Computed values

When YInPb2O7 (Imma, orthorhombic) is calculated with HSE06, the conduction-band effective mass is 0.22 mₑ. When Cd4HgZnS6 (P3m1, trigonal) is calculated with PET-OMAD-S (machine-learned potential), the formation energy from the elements is -0.57 eV atom⁻¹. We ran optB88-vdW on Sr3Pd (P6322) (remark: doubtful: the average over energy may be far from the value at the Fermi level itself, and can even change the other way) and found that its electronic DOS in a window of about ±0.2 eV centered on the Fermi energy is 0.537 states/eV per atom. We ran HSE06 on ZrPd5Ga (P4/mmm, tetragonal) (+1% uniaxial strain along [001]) and found that its volume per atom is 16.1 Å³/atom.